Crystal  Space group  Case  Functional  Remark  ΔE$_{sub}$ [eV]
chalcopyrite As$_2$CdSn  I-42d, No. 122  arsenic-site sulfur (S$_\text{As}$), 1 in 20  SCAN+rVV10  doubtful: it includes the strain energy of another functional's geometry  -0.40
C$_3$Hf$_5$N$_4$Zr$_2$  Cm, No. 8  zirconium-site bismuth (Bi$_\text{Zr}$) (next to 3 C and 3 N), 1 in 6  HSE  doubtful: it includes the strain energy of another functional's geometry  7.40